Computed values

[PBEsol] In2Zn2N2SO in Pm: average distance from the In site to its 3 nearest neighbors = 2.138 Å